DFT results

## dissociative electron attachment to gas-phase C2F3Cl forming CF2⁻ and CFCl, parent molecule: chlorotrifluoroethylene
ωB97M-V//ωB97X-D3(BJ) results
remark: not checked against measurements
thermochemical threshold energy at 0 K: 3.28 eV

## polar dissociation of an isolated GeH2(NH3) molecule to GeH2⁻ and NH3⁺ by electron impact
r2SCAN-D4//ωB97X-D3(BJ) results
remark: not checked against measurements
thermochemical threshold energy at 0 K: 9.66 eV

## the gas-phase dissociative electron attachment e⁻ + PhSH → C6H5S (SMILES [S]c1ccccc1) + H⁻, parent molecule: benzenethiol
r2SCAN-D4//ωB97X-D3(BJ) results
remark: not checked against measurements
thermochemical threshold energy at 0 K: 2.59 eV

## the gas-phase dissociative electron attachment e⁻ + RuH(PF3) → RuH⁻ + PF3
r2SCAN-D4//ωB97X-D3(BJ) results
remark: not checked against measurements
thermochemical threshold energy at 0 K: 1.55 eV

## PbO⁻ formation by electron attachment to gas-phase PbOF with loss of a neutral fluorine atom
B2GP-PLYP-D3(BJ)//ωB97X-D3(BJ) results
remark: not checked against measurements
thermochemical threshold energy at 0 K: 1.79 eV

## gas-phase dissociative electron attachment e⁻ + Hf(EtCp)(NMe2) → Hf(NMe2) + EtCp⁻
B2GP-PLYP-D3(BJ)//ωB97X-D3(BJ) results
remark: not checked against measurements
thermochemical threshold energy at 0 K: 2.50 eV

## gas-phase dissociative electron attachment e⁻ + Re(OMe) → Re + OCH3⁻
B2GP-PLYP-D3(BJ)//ωB97X-D3(BJ) results
remark: not checked against measurements
thermochemical threshold energy at 0 K: 1.38 eV

## the gas-phase ion-pair formation e⁻ + InFI2 → InI2⁺ + F⁻ + e⁻
PBE0-D3(BJ)//ωB97X-D3(BJ) results
remark: not checked against measurements
thermochemical threshold energy at 0 K: 8.46 eV

## gas-phase dissociative ionization e⁻ + PMe2(NEt2) → PMe2⁺ + NEt2 + 2 e⁻
B2GP-PLYP-D3(BJ)//ωB97X-D3(BJ) results
remark: not checked against measurements
thermochemical threshold energy at 0 K: 10.81 eV

## gas-phase dissociative electron attachment e⁻ + PCl2(OiPr) → PCl(OiPr) + Cl⁻
PBE0-D3(BJ)//ωB97X-D3(BJ) results
remark: not checked against measurements
thermochemical threshold energy at 0 K: 0.02 eV

## the gas-phase dissociative electron attachment e⁻ + La(iPrCp)2 → La(iPrCp)⁻ + iPrCp
r2SCAN-D4//ωB97X-D3(BJ) results
remark: not checked against measurements
thermochemical threshold energy at 0 K: 3.40 eV

## dissociative electron attachment to gas-phase BiBr2 yielding Br⁻ and BiBr
B2GP-PLYP-D3(BJ)//ωB97X-D3(BJ) results
remark: not checked against measurements
thermochemical threshold energy at 0 K: -0.96 eV

## gas-phase ion-pair formation e⁻ + nBuNH2 → CH3CH2CH2CHNH2⁺ + H⁻ + e⁻, parent molecule: butylamine
PBE0-D3(BJ)//ωB97X-D3(BJ) results
remark: not checked against measurements
thermochemical threshold energy at 0 K: 8.66 eV

## gas-phase dissociative electron attachment e⁻ + SiMe2F2 → SiMeF2 + CH3⁻
CCSD(T)//ωB97X-D3(BJ) results
remark: not checked against measurements
thermochemical threshold energy at 0 K: 4.13 eV

## gas-phase electron–NFCl2 collision process yielding the NFCl⁺ fragment ion, a neutral Cl atom and 2 free electrons
B2GP-PLYP-D3(BJ)//ωB97X-D3(BJ) results
remark: not checked against measurements
thermochemical threshold energy at 0 K: 12.11 eV

## gas-phase dissociative ionization e⁻ + AlMe2(vinyl) → AlMe2⁺ + C2H3 + 2 e⁻
r2SCAN-D4//ωB97X-D3(BJ) results
remark: not checked against measurements
thermochemical threshold energy at 0 K: 9.88 eV